{"compound": "F8 K1 Sc1 Zn2", "space_group": "Cm", "method": "WC", "enthalpy of formation [eV per atom]": -2.9}
{"compound": "BaSrIn4As4", "space_group": "P-3m1", "method": "PBE", "enthalpy of formation [eV per atom]": -0.6}
{"compound": "Cd1 Cl5 Cs3", "space_group": "I4/mcm", "method": "PBE", "enthalpy of formation [eV per atom]": -1.8}
{"compound": "Ba1 O6 Sr1 Zr2", "space_group": "Pmm2", "method": "PBE", "remark": "doubtful: it includes the strain energy of another functional's geometry", "enthalpy of formation [eV per atom]": -3.3}
{"compound": "Na2 O2 Zn1", "space_group": "P2_1/c", "expt.": "Na2 O2 Zn1 (phase not stated): formation enthalpy -188 kcal/mol (298 K)", "method": "PW91", "remark": "doubtful: it includes the strain energy of another functional's geometry", "enthalpy of formation [eV per atom]": -1.4}
{"compound": "TaVP2", "space_group": "Pmm2", "method": "PET-MAD-S 1.6 (machine-learned potential)", "enthalpy of formation [eV per atom]": -0.9}
{"compound": "F6 Ge1 K1 Rb1", "space_group": "P3m1", "method": "SevenNet-l3i5 (machine-learned potential)", "enthalpy of formation [eV per atom]": -2.8}
{"compound": "LuNbO4", "space_group": "P-4m2", "method": "MS2", "remark": "doubtful: it includes the strain energy of another functional's geometry", "enthalpy of formation [eV per atom]": -3.0}
{"compound": "Cd1 O2 Sn1", "space_group": "P4/nmm", "method": "rev-vdW-DF2", "enthalpy of formation [eV per atom]": -1.0}
{"compound": "Fe1 Li2 O10 V3", "space_group": "Pm", "method": "PBE+U", "enthalpy of formation [eV per atom]": -2.2}
{"compound": "Sn1 Te4 Ti1", "space_group": "P-3m1", "method": "PBE", "remark": "doubtful: it includes the strain energy of another functional's geometry", "enthalpy of formation [eV per atom]": -0.4}
{"compound": "Al1 Ta1", "space_group": "Cmmm", "expt.": "Al1 Ta1 (phase not stated): formation enthalpy -19.2 kcal/mol (298 K)", "method": "PET-OMAD-S (machine-learned potential)", "remark": "doubtful: it relaxed to a cell whose proportions differ from the given one's by over 8%", "enthalpy of formation [eV per atom]": -0.2}
{"compound": "La3ScGe3", "space_group": "P-6m2", "method": "LAK", "remark": "doubtful: it includes the strain energy of another functional's geometry", "enthalpy of formation [eV per atom]": -0.7}
{"compound": "ordered Ta0.5Nb0.5Bi", "space_group": "Imm2", "method": "PBE", "remark": "doubtful: it includes the strain energy of another functional's geometry", "enthalpy of formation [eV per atom]": 0.4}
{"compound": "Ge2 Nb1 Si2 Ti1", "space_group": "F222", "method": "PET-OMAD-S (machine-learned potential)", "enthalpy of formation [eV per atom]": -0.6}
{"compound": "Al2 Hf1", "space_group": "Fd-3m", "method": "PET-OMat-S (machine-learned potential)", "enthalpy of formation [eV per atom]": -0.4}